{"formula": "bond scission of adsorbed CH3CCHC that gives CH2CCHC* and H* on ruthenium (10-15)", "xc": "r2SCAN+rVV10//rev-vdW-DF2", "remark": "the same calculation in rev-vdW-DF2 missed its lab check", "transition-state energy relative to the adsorbed reactant [eV]": 0.40}
{"formula": "scission of surface-bound CCHCHCC into surface-bound CHCC and CHC on Mo(111)", "xc": "rev-vdW-DF2", "remark": "this method missed its lab check; a much lower path may exist", "transition-state energy relative to the adsorbed reactant [eV]": 1.19}
{"formula": "bond scission of adsorbed CFO that gives CF* and O* on rhodium (111)", "xc": "RPBE//rev-vdW-DF2", "transition-state energy relative to the adsorbed reactant [eV]": 1.70}